First-principles data

Within HSE06-D3(BJ) on r2SCAN+rVV10 geometries, 3-layer GaS in γ-type (AbbA BccB CaaC) stacking (stacking listed bottom to top, anions in uppercase) (remark: not checked against measurements) is found to have a ΔV (top vacuum − bottom vacuum) of -13.6 mV and a 2D polarization Pz (+z upward, normal to the layers) of -0.120 pC/m.
the SnSe2 (top)/GaSe (bottom) bilayer with antiparallel orientation and AbbA AcB stacking (stacking listed bottom to top, anions in uppercase, layers strained to a common in-plane lattice constant) was studied in rev-vdW-DF2 (remark: not checked against measurements), where its ΔV (top vacuum − bottom vacuum) equals -63.0 mV.